Simulation summary

Compound & Space group & Theory & Energy relative to the Imm2 structure [meV/atom] \\
\hline
2H-SiC & P63mc & GFN1-xTB (tight binding) & -434.5 \\